| Crystal | Space group | Functional | Formation enthalpy [eV atom⁻¹] |
|---|---|---|---|
| monoclinic NaK3N4I2 | Cm, monoclinic | optB88-vdW | -0.84 |